the manganese nickel tin nitride MnNi2SnN (P4/mmm) was studied in DFT-r2SCAN (remark: doubtful: the cell and its end members may not have kept one structure), where its excess enthalpy over a mechanical mixture of Pm-3m Mn3SnN and Pm-3m Ni3SnN equals -60.52 meV atom⁻¹.